First-principles data

Crystal  Symmetry  Theory  Result
Rb4U3SnS12  Im-3m, #229  r2SCAN shifted to the HSE06 gap with spin–orbit coupling  long-wavelength refractive index 3.70; high-frequency dielectric constant ε∞ 13.7; index of refraction n for 589 nm light 2.70; direct absorption edge (α = 1 μm⁻¹) 0.81 eV; calculated excess of the optical onset over the energy gap 0.08 eV; direct absorption edge (α = 10 μm⁻¹) 0.96 eV
Cs3TlHg2Br8  P-3m1, #164  HSE06  calculated Eg 2.50 eV